β-trisilicon tetranitride (P6<sub>3</sub>/m), H interstitial complexed with a N vacancy defect, charge +1, spin 1/2, on the N site with 3 Si at a mean 1.73 Å, about Cs symmetry, nucleus: N with 3 Si at 1.70 to 1.73 Å, 4.67 Å from the atom with the most spin / r2SCAN on HSE06 geometries (remark: this charge is never the stable one) / ¹⁴N NQCC: -2.00 MHz / N↑ − N↓ in the atom's Voronoi cell: 0.035 electrons
Si2N2O (Cmc21), Fe on Si's site, charge +1, spin 3/2, about C1 symmetry, nucleus: N with 2 Si at 1.74 to 1.76 Å and 1 Fe at 1.80 Å, 1.8 Å from the atom with the most spin / hybrid DFT (HSE06) (remark: the ground state is unsure; the sign means little, as η is near 1) / ¹⁴N NQCC: 3.02 MHz / electric field gradient asymmetry parameter: 0.90
wurtzite GaN (P63mc), Cr on Ga's site, charge +1, spin 1, about C3v symmetry, nucleus: N with 4 Ga at 1.94 to 1.95 Å, 3.75 Å from the atom with the most spin, mean of 6 alike / r2SCAN on HSE06 geometries / ¹⁴N NQCC: -0.10 MHz / N↑ − N↓ in the atom's Voronoi cell: 0.002 electrons
cubic boron nitride, N vacancy defect, charge 0, spin 1/2, about D2d symmetry, nucleus: N with 4 B at 1.56 Å, 3.89 Å from the atom with the most spin, mean of 8 alike / r2SCAN on HSE06 geometries / ¹⁴N NQCC: -0.02 MHz / N↑ − N↓ in the atom's Voronoi cell: 0.002 electrons
AlN (aluminium nitride), H interstitial complexed with an Al vacancy defect, charge +1, spin 3/2, about Cs symmetry, nucleus: N with 3 Al at 1.88 to 1.90 Å, with the most spin, mean of 3 alike / r2SCAN on HSE06 geometries (remark: a state with opposed spins is lower; the ground state is unsure) / ¹⁴N NQCC: 5.61 MHz / N↑ − N↓ in the atom's Voronoi cell: 0.809 electrons
monoclinic hafnium dioxide (P2<sub>1</sub>/c), N substituting for O complexed with N substituting for O, charge -1, spin 1/2, on the O site with 4 Hf at a mean 2.20 Å and the O site with 4 Hf at a mean 2.20 Å, about Ci symmetry, nucleus: N with 4 Hf at 2.11 to 2.25 Å, part of the defect and with the most spin, mean of 2 alike / r2SCAN on HSE06 geometries (remark: this charge is never the stable one) / ¹⁴N NQCC: 3.55 MHz / N↑ − N↓ in the atom's Voronoi cell: 0.414 electrons